Computed values

formula	space group	case	method	theoretical minimum direct band gap [eV]
GaMg₂PN₄	Pmn2₁	(001) plane strained biaxially by +1.6%, remaining dimensions unchanged	HSE06	3.793
Al₄PAsSb₂	Pmm2	-	MS1	1.428